When kesterite-type ZnAg2GeSe4 is calculated with r²SCAN with spin–orbit coupling, the r2SCAN gap with the coupling is 0.64 eV. We ran r²SCAN with spin–orbit coupling on MgKH2F in P4/mmm, no. 123 and found that its r2SCAN gap with the coupling is 3.78 eV.